Simulation summary

## Sc3CoBC3 (Cm)
PBE results
density of states N(E) averaged over approximately EF ± 0.2 eV: 0.458 states/eV per atom

## PbZr3C2Ge2 (Cmm2, No. 35)
PBEsol results
density of states N(E) averaged over approximately EF ± 0.2 eV: 0.573 states/eV per atom

## WP (P63mc, No. 186)
WC results
density of states N(E) averaged over approximately EF ± 0.2 eV: 0.635 states/eV per atom
Fermi velocity averaged over the Fermi surface: 4.736 10⁵ m/s

## CoPdSi2 (Pmn21, No. 31)
PBE results
density of states N(E) averaged over approximately EF ± 0.2 eV: 0.338 states/eV per atom

## LiSi2C4 (Amm2)
PBE results
density of states N(E) averaged over approximately EF ± 0.2 eV: 0.184 states/eV per atom

## W2MoGe3Si3 (I4mm), -2% biaxial strain in the (001) plane
revTPSS results
density of states N(E) averaged over approximately EF ± 0.2 eV: 0.193 states/eV per atom
strain-induced change in total energy: 17.95 meV atom⁻¹
⟨σ∥⟩ (tension positive): -10.38 GPa

## Y4AgHg2In (R-3m, No. 166)
r2SCAN+SOC results
density of states N(E) averaged over approximately EF ± 0.2 eV: 0.730 states/eV per atom

## FeVS2Te2, sheet
PBE results
density of states N(E) averaged over approximately EF ± 0.2 eV: 0.421 states/eV per atom
spin polarization around the Fermi energy: -7.53 %
largest local magnetic moment (spin contribution): 0.412 Bohr magnetons